Q: What does DFT-PBE give for Co1 Hf3 Hg2 Y3 (Amm2, No. 38) (-1.6% uniaxial strain along [010])?
A: The density of states within about 0.2 eV of the Fermi level is 1.269 states/eV per atom.

Task: estimate the LAK result for Hg2 Th1 (P63/mmc, No. 194) (-3.6% biaxial strain in the (10-10) plane).
Answer: density of states within about 0.2 eV of the Fermi level 0.395 states/eV per atom

Task: estimate the DFT-r2SCAN result for V1 W2 (Fmmm, No. 69) (+1.6% biaxial strain in the (001) plane).
Answer: density of states within about 0.2 eV of the Fermi level 0.536 states/eV per atom and mean Fermi velocity 6.256 10⁵ m/s

Q: What does DFT-PBE give for Mo1 Nb1 O5 (Amm2, No. 38) (-1% uniaxial strain along [001])?
A: The density of states within about 0.2 eV of the Fermi level is 0.272 states/eV per atom, the spin polarisation near the Fermi level is 6.93 % and the largest spin moment on one atom is 0.556 μB.

Task: estimate the r2SCAN+rVV10 result for N5 Nb2 Ru1 Zr2 (R3m, No. 160) (remark: doubtful).
Answer: density of states within about 0.2 eV of the Fermi level 0.261 states/eV per atom

Task: estimate the DFT-PBEsol result for RuCo3Si4 (R3).
Answer: density of states within about 0.2 eV of the Fermi level 0.594 states/eV per atom, spin polarisation near the Fermi level -38.45 % and largest spin moment on one atom 0.256 μB

Q: What does DFT-PBE give for Mo2 N4 W1 Zr1 (P-3m1, No. 164) (+1.2% biaxial strain in the (0001) plane)?
A: The density of states within about 0.2 eV of the Fermi level is 0.404 states/eV per atom, the energy relative to the unstrained cell is 5.343 meV/atom and the mean in-plane stress, positive in tension is 6.974 GPa.

Q: What does MS2 give for PtWS4 (P2/m)?
A: The density of states within about 0.2 eV of the Fermi level is 0.464 states/eV per atom.

Task: estimate the DFT-r2SCAN result for B2 YZn (Pm-3m, No. 221).
Answer: density of states within about 0.2 eV of the Fermi level 0.896 states/eV per atom and mean Fermi velocity 3.898 10⁵ m/s

Task: estimate the r2SCAN+rVV10 result for Re1 Te4 W1 (P-6m2, No. 187).
Answer: density of states within about 0.2 eV of the Fermi level 0.474 states/eV per atom

Task: estimate the DFT-r2SCAN result for K1 P4 Sc3 V1 (P-43m, No. 215) (+2.4% biaxial strain in the (001) plane, other dimensions held).
Answer: density of states within about 0.2 eV of the Fermi level 0.894 states/eV per atom

Task: estimate the DFT-PBEsol result for Ir1 Pd1 (P-3m1, No. 164).
Answer: density of states within about 0.2 eV of the Fermi level 1.256 states/eV per atom